Computed values

OsSr2O5 (Pnma, no. 62) / r2SCAN / electron band mass: 2.70 m0
InGaCrF6 (C2) / r2SCAN+U / mh* at 11° from [10−1]: 18 m0 / b-axis hole effective mass: 24 m0
Mg5Al2 (C2/m) / r2SCAN / mean Bader effective charge QB of Mg: 1.23 e / mean Bader effective charge QB of Al: -3.08 e
Ir2NiSr2 (Immm, no. 71) / r2SCAN / Ni quadrupolar coupling magnitude: 12.5 MHz / highest nuclear quadrupole resonance frequency of nickel: 6.80 MHz
C5H6N2OS (P21/c) / r2SCAN+rVV10 / ΔHf: -0.24 eV atom⁻¹
C22H24N2O6S (P1, no. 1) / r2SCAN+rVV10 / average atomic basin volume of carbon from Bader analysis: 9.8 Å3 / average atomic basin volume of hydrogen from Bader analysis: 6.6 Å3 / average atomic basin volume of oxygen from Bader analysis: 17.2 Å3 / average atomic basin volume of nitrogen from Bader analysis: 9.1 Å3 / average atomic basin volume of sulfur from Bader analysis: 5.5 Å3
VZnP2O7 (P-1, no. 2) / r2SCAN+U / mean Bader effective charge QB of Zn: 1.45 e / mean Bader effective charge QB of V: 1.60 e / mean Bader effective charge QB of P: 3.88 e / mean Bader effective charge QB of O: -1.54 e
Ce2CmN3 (Immm, no. 71) / r2SCAN / mean Bader effective charge QB of Ce: 1.79 e / average Bader charge of Cm: 1.69 e / mean Bader effective charge QB of N: -1.76 e